Compound; Symmetry; Method; Calculated band gap [eV]
Cs₂OSeCl₄; Cmcm; r²SCAN+rVV10; 3.32
C₈H₂₀Br₂N₂; P2₁/c; r²SCAN+rVV10; 5.41
Pd₂PtTe₄; C2/m; DFT (r2SCAN); 0.00
Y3RuIn3Sn2; P-62m; DFT (r2SCAN); 0.00
Sr₂BiCmO₆; P2₁/c; hybrid DFT (HSE06); 2.43
Ag₂ZrTeO₆; Fm3̄m; hybrid DFT (HSE06); 3.39
C₂₂H₄₀N₆NiO₂; P1̄; r²SCAN+rVV10; 2.85
Na2CdSnO4; P2/m; hybrid DFT (HSE06); 2.81
KEuHgSe₃; Cmcm; hybrid DFT (HSE06); 0.28
YAg₂SbSe₄; P2/m; hybrid DFT (HSE06); 0.40
BaPuCl₆; R3̄; hybrid DFT (HSE06); 2.82
CaCu₃(P₂O₇)₂; P2₁/c; r²SCAN+U; 2.16